Computed values

At the PBEsol level, Co5PdAl6 (Cmmm) (+1% uniaxial strain along [010]) shows a mean density of states in a window of roughly ±0.4 eV centred on EF of 0.524 states/eV per atom, a spin polarisation near the Fermi level of 15.81 %, a largest on-site spin moment of 0.302 μ_B, a strain energy per atom of 0.534 meV per atom and an axial stress under uniaxial loading (tensile positive) of 1.742 GPa.